Simulation summary

Within PBEsol on rescaled r2SCAN geometries, one additional H atom incorporated in an amorphous TaN matrix (in one cell, at the highest saddle of the easiest endless path, with nearby atoms Ta 1.73, Ta 1.80, N 1.88 Å away, without zero-point energy) (remark: not checked against measurements; for H in metallic glasses such barriers are mostly above the measured ones; a learned potential made the glass) is found to have an activation energy of permeation (per atom, from H2 gas) of 0.76 eV and an activation energy of diffusion of 1.19 eV.
one additional N atom incorporated in an amorphous Ta₂N matrix (in one cell, at the highest saddle of the easiest endless path, with nearby atoms Ta 2.00, Ta 2.03, Ta 2.18, Ta 2.22, Ta 2.54 Å away, without zero-point energy) was studied in RPBE on rescaled r2SCAN geometries (remark: not checked against measurements; exchange with the host's own atoms wasn't searched, and may be easier; for H in metallic glasses such barriers are mostly above the measured ones; a learned potential made the glass), where its activation energy of permeation (per atom, from N2 gas) equals -0.16 eV and its activation energy of diffusion equals 1.79 eV.